{"formula": "Mn₃CoGe₂", "sg": "P6̄m2", "case": "(112̄0)-oriented surface", "xc": "DFT (r2SCAN)", "surface energy [J/m²]": 1.2}
{"formula": "V₄CP₂", "sg": "P6̄2m", "case": "(213̄0)-oriented surface", "xc": "DFT (r2SCAN)", "surface energy [J/m²]": 2.3}
{"formula": "CoNiAs", "sg": "Amm2", "case": "(120) surface", "xc": "DFT (r2SCAN)", "surface energy [J/m²]": 1.1}
{"formula": "LiTi₃CN₃", "sg": "Pm3̄m", "case": "(100)-oriented surface", "xc": "DFT (r2SCAN)", "surface energy [J/m²]": 1.4}
{"formula": "GaSe (gallium selenide)", "sg": "P2₁/c", "case": "(011)-oriented surface", "xc": "r2SCAN+rVV10", "surface energy [J/m²]": 0.5}
{"formula": "Sc₃Pt₄In", "sg": "Pmma", "case": "(110)-oriented surface", "xc": "DFT (r2SCAN)", "surface energy [J/m²]": 1.4}
{"formula": "Sr₂ReO₄", "sg": "I4/m", "case": "(231)-oriented surface", "xc": "DFT (r2SCAN)", "surface energy [J/m²]": 0.8}
{"formula": "LiRhSn", "sg": "P63/mmc", "case": "(0001) surface", "xc": "DFT (r2SCAN)", "remark": "perhaps lowered by a distortion", "surface energy [J/m²]": 0.7}
{"formula": "Cs₂LaF₅", "sg": "Pnma", "case": "(011)-oriented surface, another cut", "xc": "DFT (r2SCAN)", "surface energy [J/m²]": 0.3}
{"formula": "KNdAg₆Sc₃NbO₁₂", "sg": "P312", "case": "(101̄0)-oriented surface", "xc": "DFT (r2SCAN)", "remark": "may be polar", "surface energy [J/m²]": 0.9}
{"formula": "Mn2Pt2AlSi", "sg": "P21/m", "case": "(100) surface", "xc": "DFT (r2SCAN)", "surface energy [J/m²]": 1.3}
{"formula": "MoFe₃Al₆Si₂", "sg": "R3̄m", "case": "(0001)-oriented surface", "xc": "DFT (r2SCAN)", "surface energy [J/m²]": 1.6}